First-principles data

Calculations on the Σ99 (771)[1-10] symmetric tilt grain boundary in diamond-cubic Si with r²SCAN (remark: from thin grains and few k-points, so it can be tenths of an eV off; a lower structure may exist; may depend on the cell's size) yield a highest filled level measured from the bulk valence band maximum of 0.02 eV and a lowest unoccupied level relative to the bulk conduction band minimum of -0.10 eV.